ordered KCuSe0.5S0.5 (Amm2) by r²SCAN+rVV10 shifted to the HSE06 gap => refractive index n (λ → ∞) 2.09, optical dielectric constant 4.36, real refractive index (589 nm) 2.29, zero-frequency electronic birefringence Δn(0) 0.523, optical anisotropy Δn (589 nm) 0.871, photon energy at which the direct absorption coefficient reaches 1 μm⁻¹ 2.63 eV
SrNiSi2O6 (C2/c) by r²SCAN+U shifted to the HSE06 gap => refractive index n (λ → ∞) 1.72, optical dielectric constant 2.95, real refractive index (589 nm) 1.73, zero-frequency electronic birefringence Δn(0) 0.031, optical anisotropy Δn (589 nm) 0.032, Abbe's number 66
ordered RbI0.8Cl0.2 (Immm) by r²SCAN+rVV10 shifted to the HSE06 gap => refractive index n (λ → ∞) 1.68, optical dielectric constant 2.81, real refractive index (589 nm) 1.71, zero-frequency electronic birefringence Δn(0) 0.004, optical anisotropy Δn (589 nm) 0.005, Abbe's number 29
Y7RhBr12 (R-3) by r²SCAN+rVV10 shifted to the HSE06 gap => refractive index n (λ → ∞) 3.04, optical dielectric constant 9.26, real refractive index (589 nm) 2.03, zero-frequency electronic birefringence Δn(0) 0.742, optical anisotropy Δn (589 nm) 0.322, photon energy at which the direct absorption coefficient reaches 1 μm⁻¹ 0.51 eV
Tl3CrS3 (P21/m) by r²SCAN+rVV10 shifted to the HSE06 gap => refractive index n (λ → ∞) 3.28, optical dielectric constant 10.7, real refractive index (589 nm) 4.06, zero-frequency electronic birefringence Δn(0) 0.106, optical anisotropy Δn (589 nm) 0.293, photon energy at which the direct absorption coefficient reaches 1 μm⁻¹ 1.60 eV
Fr2NaGdI6 (Fm-3m) by r²SCAN+rVV10 shifted to the HSE06 gap => refractive index n (λ → ∞) 1.86, optical dielectric constant 3.46, real refractive index (589 nm) 1.91, Abbe's number 26, photon energy at which the direct absorption coefficient reaches 1 μm⁻¹ 4.03 eV, theoretical absorption onset energy minus bandgap 0.07 eV
ordered HfSe0.5S1.5 (P-3m1) by r²SCAN+rVV10 shifted to the HSE06 gap => refractive index n (λ → ∞) 2.86, optical dielectric constant 8.19, real refractive index (589 nm) 3.31, zero-frequency electronic birefringence Δn(0) 0.402, optical anisotropy Δn (589 nm) 0.562, photon energy at which the direct absorption coefficient reaches 1 μm⁻¹ 1.78 eV
NaGaSiS4 (Cmcm) by r²SCAN shifted to the HSE06 gap => refractive index n (λ → ∞) 2.12, optical dielectric constant 4.48, real refractive index (589 nm) 2.19, zero-frequency electronic birefringence Δn(0) 0.137, optical anisotropy Δn (589 nm) 0.156, Abbe's number 22
MgSe (P63/m) by r²SCAN+rVV10 shifted to the HSE06 gap => refractive index n (λ → ∞) 1.93, optical dielectric constant 3.71, real refractive index (589 nm) 2.00, zero-frequency electronic birefringence Δn(0) 0.023, optical anisotropy Δn (589 nm) 0.026, Abbe's number 19; vs experimental value: MgSe (halite type, Fm-3m): refractive index 2.48 (at 589 nm); MgSe (rock salt, Fm-3m): electronic permittivity 5.9
SrGeN2 (Pbca) by r²SCAN shifted to the HSE06 gap => refractive index n (λ → ∞) 2.22, optical dielectric constant 4.94, real refractive index (589 nm) 2.29, zero-frequency electronic birefringence Δn(0) 0.042, optical anisotropy Δn (589 nm) 0.042, Abbe's number 24
K2TlZn2F7 (I4/mmm) by r²SCAN shifted to the HSE06 gap => refractive index n (λ → ∞) 1.61, optical dielectric constant 2.58, real refractive index (589 nm) 1.62, zero-frequency electronic birefringence Δn(0) 0.005, optical anisotropy Δn (589 nm) 0.007, Abbe's number 46
K2UMoO6(IO3)2 (P21/c) by r²SCAN shifted to the HSE06 gap => refractive index n (λ → ∞) 1.86, optical dielectric constant 3.44, real refractive index (589 nm) 1.90, zero-frequency electronic birefringence Δn(0) 0.039, optical anisotropy Δn (589 nm) 0.030, Abbe's number 27
Sc2S3 (P-1) by r²SCAN shifted to the HSE06 gap => refractive index n (λ → ∞) 2.59, optical dielectric constant 6.71, real refractive index (589 nm) 2.83, zero-frequency electronic birefringence Δn(0) 0.051, optical anisotropy Δn (589 nm) 0.058, photon energy at which the direct absorption coefficient reaches 1 μm⁻¹ 2.88 eV
Na4Bi3InS8 (R-3m) by r²SCAN shifted to the HSE06 gap => refractive index n (λ → ∞) 2.75, optical dielectric constant 7.57, real refractive index (589 nm) 3.04, zero-frequency electronic birefringence Δn(0) 0.212, optical anisotropy Δn (589 nm) 0.307, photon energy at which the direct absorption coefficient reaches 1 μm⁻¹ 2.77 eV
BaPdCm2O5 (P4/mbm) by r²SCAN shifted to the HSE06 gap => refractive index n (λ → ∞) 2.26, optical dielectric constant 5.10, real refractive index (589 nm) 2.33, zero-frequency electronic birefringence Δn(0) 0.063, optical anisotropy Δn (589 nm) 0.080, Abbe's number 23
RhClF8 (P-1) by r²SCAN+rVV10 shifted to the HSE06 gap => refractive index n (λ → ∞) 1.85, optical dielectric constant 3.44, real refractive index (589 nm) 1.90, zero-frequency electronic birefringence Δn(0) 0.242, optical anisotropy Δn (589 nm) 0.272, photon energy at which the direct absorption coefficient reaches 1 μm⁻¹ 2.03 eV
Ba3UHf2O9 (P-3m1) by r²SCAN+U shifted to the HSE06 gap => refractive index n (λ → ∞) 2.06, optical dielectric constant 4.22, real refractive index (589 nm) 2.15, zero-frequency electronic birefringence Δn(0) 0.008, optical anisotropy Δn (589 nm) 0.060, photon energy at which the direct absorption coefficient reaches 1 μm⁻¹ 2.21 eV
Na3B7O12 (P-1) by r²SCAN shifted to the HSE06 gap => refractive index n (λ → ∞) 1.52, optical dielectric constant 2.31, real refractive index (589 nm) 1.53, zero-frequency electronic birefringence Δn(0) 0.044, optical anisotropy Δn (589 nm) 0.045, Abbe's number 84
Pb2Te3 (C2/c) by r²SCAN+rVV10 shifted to the HSE06 gap => refractive index n (λ → ∞) 4.28, optical dielectric constant 18.3, real refractive index (589 nm) 5.29, zero-frequency electronic birefringence Δn(0) 0.490, optical anisotropy Δn (589 nm) 0.775, photon energy at which the direct absorption coefficient reaches 1 μm⁻¹ 0.88 eV
Cs2AgAsI6 (Fm-3m) by r²SCAN+rVV10 shifted to the HSE06 gap => refractive index n (λ → ∞) 2.80, optical dielectric constant 7.87, real refractive index (589 nm) 4.06, photon energy at which the direct absorption coefficient reaches 1 μm⁻¹ 1.79 eV, theoretical absorption onset energy minus bandgap 1.01 eV, photon energy at which the direct absorption coefficient reaches 10 μm⁻¹ 1.96 eV
La2H2ICl3 (P3m1) by r²SCAN+rVV10 shifted to the HSE06 gap => refractive index n (λ → ∞) 2.01, optical dielectric constant 4.06, real refractive index (589 nm) 2.07, zero-frequency electronic birefringence Δn(0) 0.096, optical anisotropy Δn (589 nm) 0.108, Abbe's number 25
Ge2P2S6 (P21/c) by r²SCAN shifted to the HSE06 gap => refractive index n (λ → ∞) 2.60, optical dielectric constant 6.77, real refractive index (589 nm) 2.80, zero-frequency electronic birefringence Δn(0) 0.148, optical anisotropy Δn (589 nm) 0.180, Abbe's number 9.9
Cs6AlAs3 (P21/m) by r²SCAN+rVV10 shifted to the HSE06 gap => refractive index n (λ → ∞) 2.61, optical dielectric constant 6.80, real refractive index (589 nm) 3.39, zero-frequency electronic birefringence Δn(0) 0.245, optical anisotropy Δn (589 nm) 0.806, photon energy at which the direct absorption coefficient reaches 1 μm⁻¹ 1.81 eV
Cs3SrCr2Cl9 (C2) by r²SCAN+U+rVV10 shifted to the HSE06 gap => refractive index n (λ → ∞) 1.76, optical dielectric constant 3.11, real refractive index (589 nm) 1.85, zero-frequency electronic birefringence Δn(0) 0.031, optical anisotropy Δn (589 nm) 0.080, photon energy at which the direct absorption coefficient reaches 1 μm⁻¹ 2.49 eV
Mn(N2H5)2(SO4)2 (P-1) by r²SCAN+U+rVV10 shifted to the HSE06 gap => refractive index n (λ → ∞) 1.61, optical dielectric constant 2.59, real refractive index (589 nm) 1.62, zero-frequency electronic birefringence Δn(0) 0.019, optical anisotropy Δn (589 nm) 0.020, Abbe's number 76
LiMgBrCl2 (P21/m) by r²SCAN+rVV10 shifted to the HSE06 gap => refractive index n (λ → ∞) 1.75, optical dielectric constant 3.05, real refractive index (589 nm) 1.77, zero-frequency electronic birefringence Δn(0) 0.025, optical anisotropy Δn (589 nm) 0.028, Abbe's number 45
Ba2Zn2P2O (C2/m) by r²SCAN shifted to the HSE06 gap => refractive index n (λ → ∞) 2.75, optical dielectric constant 7.56, real refractive index (589 nm) 3.11, zero-frequency electronic birefringence Δn(0) 0.223, optical anisotropy Δn (589 nm) 0.375, photon energy at which the direct absorption coefficient reaches 1 μm⁻¹ 2.17 eV
Ba2GeSe4 (P21/m) by r²SCAN+rVV10 shifted to the HSE06 gap => refractive index n (λ → ∞) 2.38, optical dielectric constant 5.67, real refractive index (589 nm) 2.55, zero-frequency electronic birefringence Δn(0) 0.060, optical anisotropy Δn (589 nm) 0.095, photon energy at which the direct absorption coefficient reaches 1 μm⁻¹ 2.40 eV
Na2Sc2RuO6 (C2/m) by r²SCAN shifted to the HSE06 gap => refractive index n (λ → ∞) 2.00, optical dielectric constant 3.98, real refractive index (589 nm) 2.09, zero-frequency electronic birefringence Δn(0) 0.259, optical anisotropy Δn (589 nm) 0.334, photon energy at which the direct absorption coefficient reaches 1 μm⁻¹ 2.34 eV
Cs2PbCuF6 (Fm-3m) by r²SCAN shifted to the HSE06 gap => refractive index n (λ → ∞) 1.65, optical dielectric constant 2.72, real refractive index (589 nm) 1.68, Abbe's number 26, photon energy at which the direct absorption coefficient reaches 1 μm⁻¹ 3.39 eV, theoretical absorption onset energy minus bandgap 0.25 eV
YRhO3 (Cmcm) by r²SCAN shifted to the HSE06 gap => refractive index n (λ → ∞) 2.41, optical dielectric constant 5.82, real refractive index (589 nm) 2.51, zero-frequency electronic birefringence Δn(0) 0.116, optical anisotropy Δn (589 nm) 0.134, Abbe's number 18
K2Ce(PO4)2 (I41/amd) by r²SCAN shifted to the HSE06 gap => refractive index n (λ → ∞) 1.73, optical dielectric constant 2.99, real refractive index (589 nm) 1.81, zero-frequency electronic birefringence Δn(0) 0.015, optical anisotropy Δn (589 nm) 0.016, Abbe's number 9.6